Relaxed structures from a DFT study of Li on Ga's site next to Si on Ga's site in Ga2O3 (C2/m)

They can include metastable forms and reference structures, such as a clean host or a free molecule. Learned potentials proposed many of the starting structures, and made any amorphous part.

A periodic cell (Ga66LiO102Si, charge -1), relaxed in DD-r2SCAN (26.5% exact exchange):
170
Lattice="-3.3153 -4.5262 -11.2031 -1.3831 -12.0698 5.6015 -10.7797 6.0349 -5.6015" pbc="T T T"
Ga -13.4 1.508 -15.163
O -12.947 -4.532 -13.379
O -12.943 -1.511 -13.396
O -12.945 1.506 -13.399
Ga -10.099 -3.004 -12.853
Ga -10.09 0.034 -12.85
O -9.113 -4.515 -12.57
O -9.124 -1.493 -12.565
Ga -13.302 -6.037 -12.227
Ga -13.313 -3.011 -12.244
Ga -13.307 -0.005 -12.248
O -5.327 -4.518 -11.587
O -11.433 -3.018 -11.565
O -11.428 -0.001 -11.563
O -11.418 -6.036 -11.516
O -7.371 -6.028 -10.857
O -13.438 -7.527 -10.825
O -13.456 -4.542 -10.822
O -7.385 -3.028 -10.839
O -13.468 -1.514 -10.845
Ga -11.582 -10.564 -10.168
Ga -11.565 -7.559 -10.163
Ga -5.501 -6.03 -10.161
Ga -11.588 -4.516 -10.169
Ga -5.496 -3.006 -10.18
Ga -11.594 -1.513 -10.17
Ga -11.589 1.488 -10.163
O -3.597 -6.034 -9.859
O -9.713 -4.542 -9.858
O -9.69 -7.538 -9.837
O -9.703 -1.526 -9.837
O -9.712 1.486 -9.822
Ga -8.71 -0.017 -9.555
Ga -8.692 -9.053 -9.524
Ga -8.682 -6.036 -9.523
Ga -8.719 -3.041 -9.549
O -11.927 -12.068 -9.013
O -11.93 -9.048 -9.02
O -5.815 -7.537 -9.017
O -5.796 -4.505 -9.033
O -11.933 -3.027 -9.013
O -5.839 -1.511 -9.01
O -11.941 -0.017 -9.01
O -11.932 3 -9.006
O -11.922 -6.014 -8.872
O -8.277 -12.066 -7.778
O -8.167 -9.12 -7.835
O -8.119 -5.941 -7.848
O -8.327 -3.044 -7.774
O -8.277 -0.025 -7.783
Ga -11.464 -8.988 -7.255
Si -11.489 -6.038 -7.283
Ga -5.386 -4.527 -7.26
Ga -11.488 -3.06 -7.256
Ga -5.396 -13.573 -7.243
Ga -5.408 -10.554 -7.247
Ga -5.459 -7.54 -7.225
Ga -5.387 -1.51 -7.249
Ga -11.479 -0.028 -7.25
Ga -11.47 3 -7.243
O -4.407 -12.068 -6.963
O -10.51 -10.514 -6.968
O -4.415 -9.048 -6.976
O -10.653 -7.375 -7.04
O -4.408 -6.04 -6.985
O -10.604 -4.679 -7.025
O -4.39 -3.013 -6.97
O -10.513 -1.551 -6.956
O -10.498 1.484 -6.959
O -10.495 4.52 -6.984
Ga -8.587 -10.481 -6.652
Li -8.525 -7.522 -6.712
Ga -8.607 -13.558 -6.629
Ga -8.548 -4.615 -6.645
Ga -2.502 -3.022 -6.647
Ga -8.606 -1.537 -6.626
Ga -8.598 1.493 -6.638
O -12.707 -5.998 -6.152
O -6.721 -13.59 -5.959
O -12.798 -9.047 -5.956
O -6.678 -4.478 -5.954
O -6.717 -1.505 -5.961
O -6.721 1.502 -5.96
O -6.703 -10.597 -5.947
O -6.642 -7.536 -5.859
O -8.768 -12.108 -5.232
O -8.753 -9.177 -5.197
O -8.739 -5.891 -5.199
O -2.677 -4.52 -5.245
O -8.764 -3.004 -5.246
O -2.628 -1.47 -5.25
O -8.763 -0.007 -5.235
O -8.764 3.013 -5.242
Ga -6.902 -12.052 -4.563
Ga -6.93 -9.016 -4.596
Ga -12.937 -7.591 -4.556
Ga -6.911 -6.06 -4.588
Ga -6.874 -3.026 -4.568
Ga -6.882 -0.006 -4.564
Ga -6.888 3.018 -4.566
O -4.977 -15.085 -4.258
O -11.056 -7.56 -4.265
O -11.077 -4.517 -4.257
O -4.994 -12.078 -4.235
O -5.007 -9.049 -4.215
O -4.991 -6.016 -4.214
O -4.964 -2.989 -4.244
O -11.069 -1.516 -4.23
O -4.979 0.009 -4.243
O -11.068 1.502 -4.24
Ga -4.007 -13.578 -3.957
Ga -4.038 -10.554 -3.956
Ga -10.068 -9.081 -3.967
Ga -4.032 -7.537 -3.957
Ga -10.071 -6.036 -3.987
Ga -4.011 -4.514 -3.95
Ga -10.072 -3.022 -3.951
Ga -3.977 -1.489 -3.961
Ga -10.093 3.014 -3.952
Ga -10.089 -0.005 -3.942
O -7.206 -10.563 -3.399
O -7.27 -7.538 -3.379
O -7.186 -4.511 -3.404
O -7.222 -1.508 -3.402
O -7.226 1.508 -3.415
O -3.554 -13.583 -2.197
O -3.575 -10.547 -2.195
O -9.664 -9.07 -2.185
O -3.554 -7.538 -2.19
O -9.664 -6.041 -2.202
O -3.549 -4.513 -2.188
O -9.633 -3.015 -2.181
O -3.537 -1.495 -2.196
O -3.558 1.518 -2.189
Ga -6.77 -10.56 -1.647
Ga -6.775 -7.542 -1.644
Ga -6.755 -4.524 -1.649
Ga -6.777 -1.503 -1.634
O -5.784 -12.072 -1.351
O -5.783 -6.037 -1.353
O -11.87 -4.523 -1.379
O -5.786 -3.005 -1.352
O -5.792 -9.05 -1.335
Ga -3.888 -12.065 -1.065
Ga -9.979 -7.553 -1.054
Ga -9.969 -4.538 -1.05
Ga -3.901 -9.039 -1.042
Ga -3.893 -6.024 -1.036
Ga -3.889 -3.007 -1.031
Ga -3.896 0.006 -1.034
O -2.022 -9.058 -0.357
O -8.113 -7.55 -0.36
O -2.023 -6.043 -0.358
O -8.102 -4.525 -0.37
O -2.016 -3.017 -0.357
O -4.028 -10.586 0.359
O -4.059 -7.55 0.368
O -10.14 -6.031 0.35
O -4.059 -4.522 0.352
Ga -2.174 -10.527 1.039
Ga -2.185 -7.534 1.041
Ga -2.195 -4.52 1.052
O -6.383 -6.032 1.336
O -6.37 -9.049 1.362
Ga -5.378 -10.551 1.646
Ga -5.393 -7.528 1.663
O -2.476 -12.076 2.132
O -2.536 -9.044 2.196
O -2.503 -6.042 2.185
Ga -2.071 -12.071 3.925

A periodic cell (Ga66LiO102Si, charge +1, net moment 2 μB), relaxed in r2SCAN:
170
Lattice="-3.3555 -4.5596 -11.2827 -1.3864 -12.1589 5.6413 -10.8701 6.0794 -5.6413" pbc="T T T"
Ga -13.546 1.519 -15.268
O -13.06 -4.557 -13.478
O -13.048 -1.515 -13.496
O -13.075 1.511 -13.503
Ga -10.179 -3.017 -12.955
Ga -10.21 0.037 -12.953
O -9.215 -1.479 -12.653
O -9.208 -4.545 -12.614
Ga -13.411 -6.077 -12.326
Ga -13.416 -3.026 -12.344
Ga -13.41 0.001 -12.337
O -11.514 -6.082 -11.642
O -5.41 -4.553 -11.627
O -11.521 -3.038 -11.646
O -11.52 0.004 -11.638
O -13.547 -7.595 -10.867
O -7.458 -6.08 -10.92
O -13.571 -4.587 -10.9
O -7.472 -3.04 -10.913
O -13.566 -1.527 -10.923
Ga -11.666 -7.634 -10.253
Ga -11.686 -4.521 -10.297
Ga -11.686 -10.659 -10.226
Ga -5.566 -6.082 -10.238
Ga -5.586 -3.041 -10.226
Ga -11.688 -1.515 -10.224
Ga -11.67 1.504 -10.242
O -9.786 -7.601 -9.89
O -3.656 -6.081 -9.917
O -9.781 -1.53 -9.904
O -9.77 1.51 -9.943
O -9.812 -4.584 -9.824
Ga -8.771 -9.125 -9.615
Ga -8.771 -6.092 -9.606
Ga -8.795 -3.048 -9.605
Ga -8.787 -0.009 -9.616
O -12.049 -12.155 -9.081
O -5.914 -7.601 -9.082
O -11.935 -6.074 -9.053
O -5.927 -4.566 -9.068
O -12.021 -3.056 -9.074
O -5.923 -1.515 -9.076
O -12.037 0 -9.073
O -11.976 3.06 -9.142
O -11.975 -9.121 -8.915
O -8.273 -9.133 -7.854
O -8.371 -12.135 -7.846
O -8.365 -6.097 -7.824
O -8.343 -3.065 -7.83
O -8.328 -0.012 -7.846
Ga -5.453 -13.679 -7.304
Ga -5.436 -10.643 -7.304
Si -11.526 -9.101 -7.312
Ga -5.457 -7.604 -7.303
Ga -5.421 -4.56 -7.305
Ga -11.608 -3.056 -7.295
Ga -5.427 -1.514 -7.302
Ga -11.566 -0.008 -7.296
Ga -11.57 3.045 -7.336
O -10.668 -10.512 -7.071
Li -11.592 -6.204 -7.128
O -4.445 -12.167 -7.006
O -4.448 -9.119 -7.015
O -10.607 -7.816 -7.028
O -4.447 -6.09 -7.014
O -4.435 -3.038 -7.033
O -10.589 -1.54 -7.013
O -10.581 1.523 -7.034
O -10.576 4.561 -7.007
O -10.58 -4.573 -6.879
Ga -8.688 -13.665 -6.689
Ga -8.654 -10.621 -6.687
Ga -8.718 -7.631 -6.687
Ga -2.513 -3.033 -6.721
Ga -8.674 -1.527 -6.679
Ga -8.669 1.515 -6.695
Ga -8.616 -4.577 -6.65
O -12.781 -9.144 -6.209
O -6.8 -13.676 -6.008
O -6.773 -10.647 -6.001
O -6.788 -7.606 -6
O -6.757 -4.569 -5.993
O -6.773 -1.523 -6.005
O -6.777 1.513 -6.006
O -12.974 -6.071 -5.899
O -8.857 -12.139 -5.299
O -8.83 -9.142 -5.28
O -8.824 -6.101 -5.286
O -2.664 -4.537 -5.296
O -8.807 -3.037 -5.266
O -2.686 -1.592 -5.292
O -8.835 -0.002 -5.284
O -8.833 3.042 -5.289
Ga -6.958 -12.156 -4.599
Ga -6.945 -9.12 -4.593
Ga -13.064 -7.514 -4.593
Ga -6.928 -6.093 -4.594
Ga -6.927 -3.041 -4.582
Ga -6.939 -0.006 -4.605
Ga -6.953 3.033 -4.603
O -11.114 -4.546 -4.418
O -5.056 -15.201 -4.284
O -5.049 -12.157 -4.281
O -5.036 -9.113 -4.274
O -11.154 -7.589 -4.265
O -5.016 -6.075 -4.271
O -5.027 -3.049 -4.267
O -11.152 -1.519 -4.258
O -5.03 -0.012 -4.263
O -11.161 1.522 -4.269
Ga -4.081 -13.68 -3.983
Ga -4.067 -10.636 -3.974
Ga -10.182 -9.121 -3.988
Ga -4.036 -7.6 -3.976
Ga -10.154 -6.082 -3.99
Ga -4.016 -4.558 -3.991
Ga -10.145 -3.022 -3.972
Ga -4.026 -1.53 -3.994
Ga -10.167 0.006 -3.976
Ga -10.173 3.044 -3.987
O -7.293 -10.643 -3.434
O -7.299 -7.6 -3.436
O -7.298 -4.568 -3.429
O -7.293 -1.518 -3.433
O -7.292 1.516 -3.44
O -3.563 -13.667 -2.232
O -3.559 -10.635 -2.217
O -9.709 -9.125 -2.216
O -3.572 -7.602 -2.203
O -9.717 -6.065 -2.207
O -3.564 -4.558 -2.212
O -9.708 -3.053 -2.189
O -3.587 -1.517 -2.208
O -3.613 1.534 -2.2
Ga -6.814 -10.652 -1.661
Ga -6.831 -7.601 -1.665
Ga -6.824 -4.563 -1.657
Ga -6.819 -1.513 -1.666
O -5.805 -12.163 -1.372
O -5.841 -9.119 -1.383
O -5.838 -6.082 -1.368
O -11.954 -4.549 -1.371
O -5.842 -3.04 -1.361
Ga -10.054 -7.608 -1.061
Ga -3.921 -6.08 -1.051
Ga -3.923 -3.041 -1.055
Ga -3.932 0.004 -1.053
Ga -3.87 -12.156 -1.046
Ga -3.94 -9.119 -1.042
Ga -10.059 -4.567 -1.029
O -2.054 -9.11 -0.357
O -8.176 -7.591 -0.366
O -2.035 -6.079 -0.355
O -2.035 -3.034 -0.379
O -8.159 -4.563 -0.311
O -4.133 -10.599 0.359
O -4.096 -7.589 0.363
O -10.209 -6.05 0.382
O -4.093 -4.555 0.355
Ga -2.24 -10.663 1.019
Ga -2.2 -7.604 1.048
Ga -2.2 -4.563 1.043
O -6.441 -9.108 1.375
O -6.434 -6.069 1.38
Ga -5.451 -10.632 1.662
Ga -5.439 -7.595 1.651
O -2.527 -9.134 2.198
O -2.546 -6.085 2.206
O -2.569 -12.13 2.265
Ga -2.086 -12.152 4.019

A periodic cell (Ga66LiO102Si, net moment 1 μB), relaxed in r2SCAN:
170
Lattice="-3.3555 -4.5596 -11.2827 -1.3864 -12.1589 5.6413 -10.8701 6.0794 -5.6413" pbc="T T T"
Ga -13.552 1.518 -15.264
O -13.057 -4.555 -13.494
O -13.054 -1.521 -13.49
O -13.087 1.504 -13.496
Ga -10.207 0.033 -12.951
Ga -10.191 -3.021 -12.938
O -9.211 -1.482 -12.654
O -9.197 -4.544 -12.648
Ga -13.392 -6.075 -12.329
Ga -13.407 -3.042 -12.326
Ga -13.418 -0.008 -12.331
O -11.523 -6.079 -11.672
O -5.407 -4.555 -11.628
O -11.522 -3.034 -11.631
O -11.52 0.005 -11.639
O -13.563 -7.62 -10.896
O -7.462 -6.081 -10.92
O -13.585 -4.553 -10.935
O -7.454 -3.026 -10.922
O -13.573 -1.515 -10.92
Ga -11.686 -10.634 -10.221
Ga -11.686 -7.554 -10.161
Ga -5.575 -6.082 -10.238
Ga -11.701 -4.594 -10.198
Ga -5.575 -3.037 -10.23
Ga -11.683 -1.538 -10.231
Ga -11.67 1.497 -10.242
O -9.77 -7.618 -9.911
O -3.663 -6.083 -9.914
O -9.778 -4.554 -9.877
O -9.773 -1.523 -9.903
O -9.767 1.512 -9.939
Ga -8.767 -9.124 -9.616
Ga -8.807 -6.086 -9.611
Ga -8.781 -3.041 -9.614
Ga -8.781 -0.005 -9.617
O -12.043 -12.148 -9.079
O -5.914 -7.605 -9.086
O -12.02 -6.066 -9.084
O -5.927 -4.563 -9.072
O -12.035 -3.049 -9.066
O -5.915 -1.511 -9.077
O -12.031 -0.009 -9.078
O -11.976 3.053 -9.142
O -11.985 -9.128 -8.896
O -8.272 -9.136 -7.851
O -8.369 -12.135 -7.843
O -8.357 -6.103 -7.832
O -8.325 -3.06 -7.837
O -8.324 -0.008 -7.846
Ga -5.427 -10.644 -7.305
Si -11.527 -9.105 -7.3
Ga -5.463 -7.607 -7.304
Li -11.635 -6.197 -7.25
Ga -5.441 -4.565 -7.304
Ga -11.597 -3.079 -7.295
Ga -5.426 -1.514 -7.302
Ga -11.564 -0.02 -7.301
Ga -11.572 3.039 -7.338
O -10.666 -10.516 -7.06
O -4.436 -12.167 -7.016
O -4.448 -9.116 -7.024
O -10.61 -7.821 -7.016
O -4.458 -6.09 -7.014
O -4.453 -3.048 -7.023
O -10.585 -1.55 -7.015
O -10.582 1.516 -7.037
O -10.578 4.556 -7.005
O -10.586 -4.6 -6.926
Ga -8.682 -13.668 -6.687
Ga -8.651 -10.621 -6.683
Ga -8.728 -7.627 -6.69
Ga -8.644 -4.581 -6.67
Ga -2.529 -3.041 -6.714
Ga -8.671 -1.531 -6.685
Ga -8.669 1.515 -6.691
O -12.785 -9.15 -6.197
O -6.788 -13.668 -6.01
O -6.767 -10.648 -6.001
O -6.793 -7.607 -5.998
O -6.775 -4.573 -5.992
O -6.775 -1.522 -6.006
O -6.776 1.516 -6.004
O -12.974 -6.077 -5.907
O -8.849 -12.137 -5.297
O -8.827 -9.145 -5.274
O -8.834 -6.102 -5.284
O -2.671 -4.542 -5.291
O -8.819 -3.042 -5.274
O -2.69 -1.601 -5.286
O -8.835 0 -5.288
O -8.835 3.041 -5.282
Ga -6.942 -12.153 -4.6
Ga -6.939 -9.119 -4.592
Ga -13.065 -7.52 -4.605
Ga -6.941 -6.089 -4.593
Ga -6.938 -3.044 -4.583
Ga -6.94 -0.003 -4.601
Ga -6.953 3.038 -4.597
O -11.131 -4.547 -4.38
O -5.052 -15.197 -4.279
O -5.035 -12.154 -4.276
O -5.033 -9.116 -4.271
O -11.158 -7.591 -4.254
O -5.026 -6.074 -4.27
O -5.034 -3.049 -4.269
O -11.155 -1.519 -4.266
O -5.029 -0.012 -4.265
O -11.162 1.522 -4.278
Ga -4.057 -13.676 -3.984
Ga -4.039 -10.637 -3.978
Ga -10.179 -9.118 -3.983
Ga -4.042 -7.598 -3.976
Ga -10.165 -6.077 -3.985
Ga -4.026 -4.558 -3.989
Ga -10.155 -3.028 -3.973
Ga -4.029 -1.532 -3.992
Ga -10.168 0.005 -3.981
Ga -10.177 3.042 -3.98
O -7.288 -10.643 -3.432
O -7.301 -7.599 -3.434
O -7.303 -4.567 -3.421
O -7.294 -1.518 -3.442
O -7.29 1.52 -3.435
O -3.597 -13.687 -2.219
O -3.591 -10.62 -2.207
O -9.71 -9.123 -2.209
O -3.585 -7.595 -2.202
O -9.717 -6.063 -2.2
O -3.563 -4.557 -2.214
O -9.704 -3.054 -2.199
O -3.58 -1.519 -2.21
O -3.601 1.534 -2.2
Ga -6.81 -10.649 -1.658
Ga -6.837 -7.592 -1.662
Ga -6.826 -1.51 -1.668
Ga -6.845 -4.553 -1.637
O -5.808 -12.163 -1.365
O -5.85 -9.109 -1.373
O -5.845 -6.072 -1.366
O -11.955 -4.556 -1.372
O -5.839 -3.037 -1.38
Ga -3.861 -12.157 -1.061
Ga -10.055 -7.601 -1.052
Ga -3.926 -6.076 -1.051
Ga -3.929 -3.038 -1.052
Ga -3.933 0.003 -1.052
Ga -3.945 -9.117 -1.039
Ga -10.051 -4.553 -1.014
O -2.052 -9.111 -0.358
O -8.177 -7.59 -0.36
O -2.034 -6.084 -0.36
O -2.036 -3.037 -0.381
O -8.164 -4.558 -0.289
O -4.131 -10.597 0.363
O -4.098 -7.589 0.364
O -10.215 -6.06 0.389
O -4.087 -4.563 0.351
Ga -2.234 -10.669 1.014
Ga -2.2 -7.609 1.045
Ga -2.199 -4.566 1.038
O -6.44 -9.111 1.38
O -6.43 -6.072 1.387
Ga -5.447 -10.635 1.665
Ga -5.439 -7.597 1.654
O -2.531 -9.133 2.198
O -2.544 -6.088 2.204
O -2.574 -12.139 2.261
Ga -2.086 -12.156 4.013
Ga -2.086 -9.121 3.975

A periodic cell (Ga66LiO102Si, charge -1), relaxed in r2SCAN:
170
Lattice="-3.3555 -4.5596 -11.2827 -1.3864 -12.1589 5.6413 -10.8701 6.0794 -5.6413" pbc="T T T"
Ga -13.523 1.52 -15.268
O -13.055 -4.566 -13.473
O -13.051 -1.522 -13.49
O -13.052 1.518 -13.494
Ga -10.193 -3.025 -12.947
Ga -10.184 0.036 -12.944
O -9.199 -4.548 -12.662
O -9.211 -1.502 -12.657
Ga -13.42 -6.082 -12.315
Ga -13.431 -3.034 -12.332
Ga -13.425 -0.004 -12.336
O -5.383 -4.552 -11.667
O -11.52 -6.081 -11.595
O -11.535 -3.04 -11.645
O -11.53 0 -11.643
O -13.556 -7.582 -10.905
O -7.443 -6.072 -10.936
O -13.574 -4.575 -10.9
O -7.457 -3.049 -10.919
O -13.586 -1.524 -10.924
Ga -5.552 -3.028 -10.251
Ga -11.684 -10.641 -10.24
Ga -11.665 -7.614 -10.234
Ga -5.557 -6.075 -10.232
Ga -11.69 -4.55 -10.239
Ga -11.696 -1.524 -10.242
Ga -11.69 1.5 -10.234
O -9.776 -7.594 -9.906
O -3.637 -6.078 -9.927
O -9.8 -4.575 -9.926
O -9.791 -1.537 -9.906
O -9.798 1.498 -9.889
Ga -8.771 -9.122 -9.586
Ga -8.761 -6.08 -9.585
Ga -8.799 -3.063 -9.616
Ga -8.789 -0.017 -9.621
O -12.039 -12.156 -9.078
O -12.041 -9.114 -9.085
O -5.881 -7.593 -9.08
O -5.862 -4.538 -9.098
O -12.045 -3.049 -9.078
O -5.905 -1.522 -9.075
O -12.053 -0.017 -9.074
O -12.045 3.023 -9.071
O -12.031 -6.06 -8.934
O -8.236 -9.18 -7.886
O -8.186 -5.992 -7.899
O -8.342 -12.155 -7.833
O -8.393 -3.067 -7.83
O -8.342 -0.025 -7.838
Ga -5.447 -13.673 -7.297
Ga -5.458 -10.632 -7.3
Ga -11.561 -9.051 -7.309
Ga -5.51 -7.596 -7.276
Si -11.588 -6.084 -7.336
Ga -5.436 -4.561 -7.313
Ga -11.586 -3.084 -7.31
Ga -5.438 -1.521 -7.303
Ga -11.577 -0.029 -7.304
Ga -11.569 3.022 -7.298
O -10.74 -7.428 -7.09
O -10.696 -4.716 -7.076
O -4.451 -12.157 -7.014
O -10.6 -10.589 -7.02
O -4.458 -9.115 -7.027
O -4.45 -6.085 -7.037
O -4.433 -3.035 -7.022
O -10.603 -1.564 -7.008
O -10.589 1.494 -7.01
O -10.585 4.553 -7.035
Li -8.608 -7.577 -6.75
Ga -8.683 -13.658 -6.678
Ga -8.662 -10.558 -6.702
Ga -8.623 -4.65 -6.695
Ga -2.531 -3.043 -6.695
Ga -8.682 -1.549 -6.675
Ga -8.674 1.504 -6.687
O -12.813 -6.044 -6.194
O -6.781 -13.688 -5.999
O -6.763 -10.672 -5.988
O -12.903 -9.113 -5.996
O -6.738 -4.515 -5.994
O -6.777 -1.518 -6.001
O -6.781 1.513 -6
O -6.704 -7.591 -5.901
O -8.843 -12.193 -5.273
O -2.705 -4.553 -5.285
O -8.839 -3.03 -5.287
O -2.656 -1.481 -5.29
O -8.838 -0.008 -5.275
O -8.839 3.035 -5.282
O -8.829 -9.234 -5.241
O -8.814 -5.945 -5.242
Ga -6.962 -12.141 -4.595
Ga -6.989 -9.083 -4.629
Ga -13.041 -7.646 -4.588
Ga -6.969 -6.104 -4.62
Ga -6.933 -3.049 -4.6
Ga -6.941 -0.006 -4.595
Ga -6.947 3.04 -4.597
O -5.021 -15.196 -4.286
O -5.039 -12.166 -4.264
O -11.145 -7.615 -4.292
O -11.167 -4.551 -4.286
O -5.008 -3.012 -4.273
O -11.159 -1.527 -4.257
O -5.023 0.008 -4.271
O -11.159 1.513 -4.268
O -5.051 -9.116 -4.243
O -5.035 -6.061 -4.242
Ga -4.044 -13.678 -3.983
Ga -4.075 -10.631 -3.982
Ga -10.148 -9.148 -3.994
Ga -4.068 -7.592 -3.983
Ga -10.151 -6.08 -4.014
Ga -4.046 -4.548 -3.975
Ga -10.155 -3.044 -3.977
Ga -4.012 -1.501 -3.986
Ga -10.171 -0.005 -3.967
Ga -10.176 3.037 -3.977
O -7.276 -10.64 -3.425
O -7.34 -7.593 -3.405
O -7.256 -4.546 -3.429
O -7.291 -1.52 -3.427
O -7.296 1.519 -3.44
O -3.576 -13.683 -2.213
O -3.597 -10.625 -2.21
O -9.732 -9.137 -2.201
O -3.575 -7.594 -2.205
O -9.732 -6.085 -2.217
O -3.57 -4.547 -2.202
O -9.701 -3.038 -2.196
O -3.558 -1.507 -2.211
O -3.579 1.529 -2.204
Ga -6.825 -10.638 -1.663
Ga -6.83 -7.597 -1.66
Ga -6.81 -4.557 -1.664
Ga -6.83 -1.514 -1.648
O -5.831 -12.161 -1.363
O -5.83 -6.082 -1.366
O -11.963 -4.557 -1.391
O -5.832 -3.027 -1.365
O -5.839 -9.117 -1.348
Ga -3.92 -12.154 -1.074
Ga -3.933 -9.106 -1.05
Ga -10.057 -7.609 -1.063
Ga -10.047 -4.571 -1.058
Ga -3.925 -6.069 -1.043
Ga -3.921 -3.03 -1.038
Ga -3.927 0.006 -1.042
O -2.037 -9.125 -0.357
O -8.175 -7.606 -0.36
O -2.039 -6.088 -0.358
O -8.164 -4.559 -0.371
O -2.031 -3.039 -0.356
O -4.059 -10.664 0.359
O -4.091 -7.606 0.368
O -10.218 -6.075 0.351
O -4.09 -4.555 0.354
Ga -2.188 -10.605 1.047
Ga -2.2 -7.59 1.049
Ga -2.21 -4.554 1.061
O -6.43 -6.078 1.347
O -6.417 -9.117 1.374
Ga -5.417 -10.63 1.66
Ga -5.433 -7.585 1.676
O -2.502 -12.164 2.147
O -2.561 -9.111 2.211
O -2.528 -6.086 2.2
Ga -2.081 -12.16 3.951
